{"formula": "K2Si2O5", "sg": "P63, No. 173", "xc": "r2SCAN+rVV10", "energy above competing phases [meV/atom]": 22}
{"formula": "ZrTe2Br2", "sg": "C2/m, No. 12", "xc": "r2SCAN+rVV10", "energy above competing phases [meV/atom]": 30}
{"formula": "SiS4", "sg": "I41/amd, No. 141", "xc": "r2SCAN+rVV10", "energy above competing phases [meV/atom]": 173}
{"formula": "Pd7Be", "sg": "R3", "xc": "r²SCAN", "energy above competing phases [meV/atom]": 91, "states at Fermi level [per eV per atom]": 1.19}
{"formula": "LiNi2Al4", "sg": "P4/mmm, No. 123", "xc": "r²SCAN", "energy above competing phases [meV/atom]": 33, "states at Fermi level [per eV per atom]": 0.34}
{"formula": "AcInSb2", "sg": "Cmcm, No. 63", "xc": "r²SCAN", "energy above competing phases [meV/atom]": 63, "states at Fermi level [per eV per atom]": 0.24}
{"formula": "NaCa2N", "sg": "R-3m", "xc": "r²SCAN", "energy above competing phases [meV/atom]": 14, "states at Fermi level [per eV per atom]": 0.31}
{"formula": "NiGa", "sg": "P6/mmm, No. 191", "xc": "r2SCAN+rVV10", "energy above competing phases [meV/atom]": 11, "states at Fermi level [per eV per atom]": 0.36}